When a neutral antimony-on-gallium antisite (Sb(Ga)) (next to 2 P and 2 Sb) in Ga3In3P2Sb4 in Cm (36-atom cell) is calculated with vdW-DF2, the density of states within about 0.4 eV of the Fermi level is 0.134 states/eV per atom.
When a thin film exposing the (100) face of Mn2Pt5Zn (about 8 Å thick ({110} on the underlying cubic axes), with Cr for the outermost Mn) is calculated with r2SCAN, the work function is 4.65 eV.
When BiCdSbSr2 in Cmc21 is calculated with PBEsol, the computed band gap is 0.18 eV.
When W (Pm-3n) is measured, a = 5.049 Å (β, A15, 293 K). We ran r2SCAN on beta-W and found that its lattice constant a is 5.053 Å.